Calculated properties

Calculations on CrMoN2 (P-6m2) with rSCAN (remark: not the ground state) yield a magnetization M of 0.38 μB per atom. With PBE, we obtain for tetragonal ordered Sn0.5Si0.5O2 (P-421m) a static dielectric constant ε0 of 17.3. Calculations on hexagonal Gd2O3 (P-3m1) with LDA+U yield a magnetization M of 2.80 μB per atom. With GLLB-SC, we obtain for triclinic ordered Si1.25Ge1.75N4 (P1) a CBM effective mass of 0.36 mₑ. Calculations on Sn3Se2Te (P-3m1) with rSCAN yield a volume of 28.8 A^3/atom. With PBE, we obtain for Cs2HF (R-3m) (+1.2% uniaxial strain along [0001]) (remark: without LO-TO splitting) a maximum zone-center phonon frequency (no LO-TO splitting) of 590 1/cm. With GFN1-xTB (tight binding), we obtain for hexagonal B2NP (P-6m2) (remark: doubtful: it relaxed to a cell whose proportions differ from the given one's by over 8%; without LO-TO splitting) a maximum zone-center phonon frequency (no LO-TO splitting) of 1361 1/cm. With PBE, we obtain for hcp Al (P63/mmc) (-1% biaxial strain in the (0001) plane) a density of electronic states g(E) within roughly 0.2 eV on either side of the Fermi level of 0.423 states/eV per atom, a mean magnitude of the group velocity on the Fermi surface of 14.75 10⁵ m/s and a mean in-plane stress (negative in compression) of -1.323 GPa. With HSE06, we obtain for hexagonal diamond (C) a calculated direct gap Eg,dir of 6.354 eV. Measurements on C (diamond, Fd-3m) find a smallest direct gap of 7.4 eV (single crystal, 300 K, type IIa, optical). With PBE, we obtain for Co2PBr (P-6m2) a mean magnitude of the group velocity on the Fermi surface of 2.070 10⁵ m/s. With LDA, we obtain for B2 CoSi (biaxial ε∥ = +3.6%, (111) plane) a volume of 10.6 A^3/atom. Calculations on cubic O6PbRu2Sr (Fm-3m) with MACE-MPA-0 (machine-learned potential) yield an E_form of -1.46 eV per atom. With GFN1-xTB (tight binding), we obtain for SnSi5C6 (P3m1) (-4.5% uniaxial strain along [0001], other dimensions held) a calculated direct gap Eg,dir of 2.758 eV. Calculations on monoclinic GaMgN4ScSn (Pm) (biaxial ε∥ = +1.2%, (100) plane) with PBEsol yield an a of 5.293 Å, a lattice parameter b of 3.410 Å, a unit cell dimension c of 5.974 Å, a density ρ of 4.832 g/cm^3, a mean NN distance of 2.020 Å and a smallest first-neighbour distance of nitrogen of 1.939 Å. Calculations on monoclinic Al2AsGa2P3 (Pm) (biaxial ε∥ = +1.2%, (100) plane) with LDA yield a CBM effective mass of 0.11 mₑ. With LDA, we obtain for rhombohedral ordered Sn0.5Ge0.5Te (R-3m) (remark: doubtful: the gap is so narrow that the bands may be crossed or inverted) a calculated band-gap energy of 0.05 eV.